Computed values

compound & space group & functional & magnetic moment [μB per atom] \\
\hline
Na2GeSe2 & P21/m & r²SCAN & 0.0 \\
PdIn$_2$Te$_3$ & P$\bar{3}$m1, no. 164 & r²SCAN & 0.0 \\
InGaTe2 & R3m & r²SCAN & 0.0 \\
CaCdSn & P$\bar{6}$2m, no. 189 & r²SCAN & 0.0 \\
NaGaOSe & P$\bar{6}$2m, no. 189 & r²SCAN & 0.0 \\
KTlCl2 & P4/mmm & optB86b-vdW & 0.0 \\
SrGa$_2$Br$_5$F & P2$_1$2$_1$2$_1$, no. 19 & r²SCAN & 0.0 \\
Ba$_3$LaSbSe$_3$ & P4/mmm, no. 123 & r2SCAN+rVV10 & 0.0 \\
KNaMg$_2$As$_2$ & P4mm, no. 99 & r2SCAN+rVV10 & 0.0 \\
W$_2$TcAlSi$_5$ & P4/nmm, no. 129 & r²SCAN & 0.0 \\
BaPdBi2 & Cmcm & r2SCAN+rVV10 & 0.0 \\
RbMgScF$_6$ & F$\bar{4}$3m, no. 216 & r²SCAN & 0.0 \\
Ca2Pd & Pnma & GGA-PBEsol & 0.0 \\
O3-sodium cobalt oxide & R$\bar{3}$m, no. 166 & r²SCAN & 0.0 \\
Zr$_2$Ru & I4/mmm, no. 139 & r²SCAN & 0.0 \\
disodium hydrogen phosphate (Na$_2$HPO$_4$) & Pmn2$_1$, no. 31 & r²SCAN & 0.0 \\
Rh4Si3P & R3 & r²SCAN & 0.0 \\
Pd$_3$Ga$_2$Al$_3$Si & Imm2, no. 44 & r²SCAN & 0.0 \\
baddeleyite-type niobium oxynitride & P2$_1$/c, no. 14 & r2SCAN+rVV10 & 0.0 \\
Ba$_3$Te$_2$O$_9$ & P6$_3$/mmc, no. 194 & r²SCAN & 0.0 \\
LaOsI & P-3m1 & r2SCAN+rVV10 & 0.0 \\
K$_2$Pb$_2$S$_3$ & I2$_1$3, no. 199 & r²SCAN & 0.0 \\
Hg$_2$HfCl$_6$ & P312, no. 149 & r2SCAN+rVV10 & 0.0 \\
Zr$_2$TiN$_3$ & P$\bar{3}$m1, no. 164 & r²SCAN & 0.0 \\